DFT results

With transition-state theory with Eckart tunneling on PW6B95-D3(BJ)//ωB97X-D3(BJ), we obtain for the gas-phase reaction Hf(CH3O)3Cp + C6H5OH → Hf(OC6H5)(CH3O)2Cp + CH3OH (second reactant: a molecular model of a phenolic hydroxyl; surface modeled: an oxidised carbon mask, or a resist) (remark: not checked against measurements; overstated, as the saddle lies below the reactants) a log10(k$_∞$/cm³ molecule⁻¹ s⁻¹) at 100 °C of -15.3, a log10(k$_∞$/cm³ molecule⁻¹ s⁻¹) at 200 °C of -15.6, a log10(k$_∞$/cm³ molecule⁻¹ s⁻¹) at 300 °C of -15.8 and a log10(k$_∞$/cm³ molecule⁻¹ s⁻¹) at 400 °C of -15.9.
With r²SCAN, we obtain for an O atom (bonded to 1 Ga and 2 Zn at 1.84 to 1.97 Å) in low-density amorphous InGaZnO$_4$ (5.53 g/cm³) (quenched structure 5, no defects) (remark: such values missed their lab check; a learned potential made the glass) an oxygen-17 quadrupolar coupling C_Q of 4.47 MHz and a quadrupolar asymmetry of 0.46.
Calculations on an MIM capacitor of t-phase (P42/nmc) Hf$_{0.5}$Zr$_{0.5}$O$_2$ (100) with its Ti-terminated TiN(111) top and bottom electrodes shorted (8 cation planes thick, ordered alloy, clamped to the polar phase's lattice, pseudocubic indices, fourfold axis in the plane along the polar phase's long axis, rock-salt TiN strained to fit the film, abrupt single-domain model) with RPBE on r2SCAN+rVV10 geometries (remark: not checked against measurements; the reference film became distorted at an interface) yield a total energy of the capacitor minus that of its polar-film counterpart of 33 meV per formula unit and a part of the energy relative to the polar capacitor that comes from the two interfaces and the field of -0.30 J/m².
Calculations on 3C-SiC (F-43m) with Sb on 1.56% of the C sites (7.6×10²⁰ cm⁻³) (periodic array of neutral dopants, at the undoped r2SCAN lattice, no spin-orbit coupling) with r²SCAN (remark: not checked against measurements) yield a penetration of the Fermi level into the rigid conduction band of the undoped host filled with as many electrons of 0.421 eV and a density of states at the Fermi energy for a rigid-band model of the pristine host with equal electron density of 2.9e+21 per eV per cm³.
Calculations on substitutional S on the O site neighboring an O vacancy in low quartz (SiO$_2$) (spin magnetic moments of 1 and 0 μB in charge states +1 and 0, respectively, metastable in charge state +1) with DD-r2SCAN (remark: one charge is never the lowest (negative U); such values missed their lab check) yield a 0 K emission peak width (FWHM) for capture of a CBM electron by the +1 charge state of 0.65 eV and a full width at half maximum of the emission band at 0 K for hole capture at charge 0 of 0.64 eV.
With r²SCAN, we obtain for C on O's site in monoclinic HfO2 (P21/c) (on the O site with 3 Hf neighbours at a mean 2.08 Å, net spin 1 μB at charge +5 and 0 μB at charge +4) (remark: it has rearranged away from the named sites; one charge is never the lowest (negative U); one vibration describes it poorly; such values missed their lab check) an effective vibrational energy ħΩ of the charge +5 state along the +5/+4 configuration coordinate of 38 meV, a Huang–Rhys factor in charge state +4, starting from the geometry of charge state +5 of 66 and an effective vibrational energy ħΩ of the charge +4 state along the +5/+4 configuration coordinate of 42 meV.
Calculations on a Zn atom (bonded to 4 O; 3.14 Å from the defect) at an O vacancy (charge +2; the missing O was bonded to 1 Ga and 3 Zn; nearest metals Ga at 2.1 Å, Zn at 2.2 Å, Zn at 2.4 Å, Zn at 3.1 Å and Zn at 3.1 Å) in gallium zinc oxide (amorphous, 1 Ga per 2 Zn) with r²SCAN (remark: such values missed their lab check; a learned potential made the glass; the sign means little, as η is near 1) yield a zinc-67 quadrupolar coupling C_Q of -20.0 MHz and a quadrupolar asymmetry of 0.93.
With ωB97M-V//ωB97X-D3(BJ), we obtain for the process CrI(g) + e⁻ → Cr⁺(g) + I(g) + 2e⁻ (remark: not checked against measurements; includes a large, rough spin-orbit shift) a thermochemical reaction threshold ΔE(0 K) of 9.41 eV.